Calculated properties

| crystal | space group | case | observed | method | remark | electron affinity [eV] |
|---|---|---|---|---|---|---|
| In3AlGa2P3As3 | Cm, no. 8 | (010) face, slab thickness = 18.3 Å | - | PBE | - | 4.0 |
| InAlO3 | C2/m | (001) surface, 11.7 Å film | - | PBEsol+D3(BJ) | - | 5.5 |
| rhombohedral tungsten(IV) sulfide | - | 2D slab, 1 monolayer | - | PBE | - | 3.8 |
| wurtzite aluminum monophosphide | - | (11-20) face, slab thickness = 9.7 Å | - | revTPSS | - | 3.8 |
| Cd3Zn2S3Se2 | R3m, no. 160 | (11-20) face, slab thickness = 8.1 Å | - | AM05 | - | 3.9 |
| ordered Mg0.5Zn0.5O | P3m1, no. 156 | (11-20) face, slab thickness = 6.5 Å | - | PBE0@PBE | - | 2.9 |
| xenotime-type scandium(III) phosphate | - | (110) face, slab thickness = 4.7 Å | - | r²SCAN | - | 3.7 |
| Cd2HgSTe2 | Imm2, no. 44 | (010) face, slab thickness = 8.9 Å | - | SCAN | - | 4.3 |
| Al4SiO8 | C2/m, no. 12 | (001) face, slab thickness = 7.4 Å | - | LDA | - | 4.7 |
| ordered InTe0.5Se0.5 | R3m, no. 160 | 2D slab, 1 monolayer | - | revPBE+D3 | doubtful | 4.4 |
| zinc monoxide | F-43m, no. 216 | (110) face, slab thickness = 9.8 Å | ZnO (P63mc): electron affinity 4.4 eV (approximate value) | RPBE | - | 4.6 |
| ZrSn3Se8 | P-3m1 | sheet, 1 layer | - | LDA | - | 6.0 |
| rutile titanium(IV) oxide | P4_2/mnm, no. 136 | (001) face, slab thickness = 5.9 Å | TiO2 (rutile, P42/mnm): electron affinity 3.9 eV (approximate) | r²SCAN | - | 4.0 |
| SnSSe | P3m1, no. 156 | 2D slab, 4 ML | - | HSE06@PBE | doubtful | 5.4 |
| CdZn4Se5 | I-4m2 | (100) surface, 4.1 Å film | - | LDA | - | 3.7 |
| ordered ZnS0.5Se0.5 | P3m1, no. 156 | (11-20) face, slab thickness = 7.9 Å | - | PBEsol+D3(BJ) | - | 3.8 |
| lanthanum lutetium oxide | P2_1/m, no. 11 | (001) face, slab thickness = 13.3 Å | - | PBE | - | 1.3 |
| delafossite YCuO2 | R-3m, no. 166 | (11-20) face, slab thickness = 7.0 Å | - | HSE06 | - | 1.5 |
| ordered In0.5Al0.5N | P3m1, no. 156 | (11-20) face, slab thickness = 6.6 Å | - | PBEsol | - | 4.3 |
| Mg2LaTaO6 | R-3 | (11-20) surface, 8.4 Å film | - | PBEsol | - | 2.3 |
| AgAlO2 | Pna21 | (010) surface, 6.9 Å film | - | LAK | - | 4.7 |
| silver(I) perrhenate | I4_1/a, no. 88 | (001) face, slab thickness = 5.8 Å | - | BLYP | - | 5.0 |
| zinc monoselenide | - | (110) surface slab, roughly 10 Å in thickness, outermost Se sites occupied by O | - | PBEsol | - | 4.9 |
| LiCuH2 | I-42d | (110) surface, 9.0 Å film | - | PBE+D3(BJ) | - | 2.6 |